Simulation summary

cubic RbH(100) deposited on cubic MgAl$_2$O$_4$(100)
functional: r2SCAN+rVV10
shortest distance across: 1.76 Å

Pm-3n W(110) on P42/nmc HfO2(100), fit 3
functional: r2SCAN+rVV10
remark: this method failed a lab check: work of separation
work of separation: 2.83 J/m²

cubic LaZn(110) deposited on orthorhombic NiB(111)
functional: r2SCAN+rVV10
work of separation: 2.98 J/m²
shortest distance across: 2.16 Å
contact potential: -2.29 eV

hexagonal GaS(0001) deposited on hexagonal WSe$_2$(0001)
functional: r2SCAN+rVV10
work of separation: 0.251 J/m²
shortest distance across: 3.54 Å
interface dipole: -0.00931 eV

BaSnF6 (11-20) [R-3] with a Nd (0001) [P63/mmc] overlayer
functional: r2SCAN+rVV10
shortest distance across: 2.25 Å
interface dipole: -0.723 eV

tetragonal RbAlF$_4$(001) deposited on monoclinic TaON(100)
functional: r2SCAN+rVV10
work of separation: 0.188 J/m²
shortest distance across: 3.16 Å
interface dipole: 0.218 eV

CrPb/a-Al$_2$O$_3$ interface
functional: r2SCAN with HSE06 band edges
remark: a learned potential made the glass; doubtful
hole barrier: 4.04 eV

hexagonal Zr(0001) deposited on orthorhombic PbO(100)
functional: r2SCAN+rVV10
remark: this method failed a lab check: work of separation
work of separation: 1.00 J/m²

tetragonal RbAgO(110) deposited on tetragonal CaMoO$_4$(001)
functional: r2SCAN+rVV10
work of separation: 0.373 J/m²
shortest distance across: 2.78 Å
interface dipole: -1.04 eV

tetragonal MnIr(112)/monoclinic Ca$_3$WO$_6$(010) contact
functional: r2SCAN+rVV10 with HSE06 band edges
remark: this method failed a lab check: a barrier's change between two metals on one substrate
electron barrier: 1.23 eV
hole barrier: 3.39 eV

hexagonal TiB$_2$(10-12) deposited on orthorhombic Na$_2$PtO$_2$(010), lattice match 3
functional: r2SCAN+rVV10
shortest distance across: 1.95 Å
interface dipole: 0.931 eV

cubic ZrW$_2$(110) deposited on cubic LaRh$_2$(110), lattice match 3
functional: r2SCAN+rVV10
work of separation: 5.11 J/m²
shortest distance across: 2.63 Å
contact potential: 0.179 eV

hexagonal TaB$_2$(0001) deposited on cubic TaN(100), lattice match 2
functional: r2SCAN+rVV10
work of separation: 3.89 J/m²
shortest distance across: 2.22 Å
contact potential: 1.83 eV

Ni2Si on Si(111)
functional: r2SCAN with HSE06 band edges
electron barrier: 0.314 eV
hole barrier: 0.805 eV
observed: Ni2Si on Si: Schottky barrier for electrons 0.66 eV (n-type Si, polycrystalline silicide, same on (111) and (100))

P42/mnm FeGa3(111) on R-3m Sb2Te3(0001)
functional: r2SCAN+rVV10
work of separation: 0.889 J/m²
shortest distance across: 2.56 Å
interface dipole: -0.119 eV

monoclinic AlGa$_3$N$_4$(010) [wurtzite (11-20)]/cubic ZnS(100)
functional: r2SCAN+rVV10 with HSE06 band edges
valence offset (film less substrate): 0.132 eV
conduction offset (film less substrate): 0.461 eV

cubic TiN(100) deposited on hexagonal Cr$_2$AlC(10-10)
functional: r2SCAN+rVV10
work of separation: 1.26 J/m²
shortest distance across: 1.94 Å
contact potential: -1.63 eV

monoclinic InTaO$_4$(010)/trigonal SiO$_2$(10-10)
functional: r2SCAN+rVV10 with HSE06 band edges
valence offset (film less substrate): -0.534 eV

hexagonal Hf(0001)/rhombohedral KLaS$_2$(10-14) contact, lattice match 4
functional: r2SCAN+rVV10 with HSE06 band edges
remark: this method failed a lab check: a barrier's change between two metals on one substrate
electron barrier: 0.304 eV
hole barrier: 3.14 eV

cubic GaN(110) deposited on trigonal SnS$_2$(0001), lattice match 2
functional: r2SCAN+rVV10
work of separation: 0.421 J/m²
shortest distance across: 2.69 Å
interface dipole: 0.396 eV

P21/c BaO2H2(001) on P-3m1 CaMg2Sb2(0001), fit 2
functional: r2SCAN+rVV10
work of separation: 0.987 J/m²
shortest distance across: 2.01 Å
interface dipole: -2.47 eV

rhombohedral TlSbTe$_2$(10-14) deposited on cubic CdTe(110)
functional: r2SCAN+rVV10
work of separation: 0.400 J/m²
shortest distance across: 2.91 Å
interface dipole: -0.380 eV

tetragonal Y$_2$BiO$_2$(101) deposited on hexagonal Ni$_3$N(10-11)
functional: r2SCAN+rVV10
work of separation: 2.32 J/m²
shortest distance across: 1.89 Å
contact potential: -0.827 eV

amorphous Sr0.5Ta0.5O1.5N0.17 on 4H-SiC
functional: r2SCAN with hybrid band edges
remark: a learned potential made the glass; this method failed a lab check: barrier for electrons
electron barrier: -0.0190 eV